Simulation summary

When Mg$_{2}$NbNi$_{3}$Sb$_{3}$ (Cc) is calculated with r2SCAN, the B/G is 1.56, the longitudinal wave velocity is 5.43 km s⁻¹, the speed of sound (transverse waves) is 3.19 km s⁻¹, the average sound velocity is 3.53 km s⁻¹, the Debye temperature T$_{D}$ is 401 K and the amorphous limit of the lattice thermal conductivity is 0.95 W/m·K.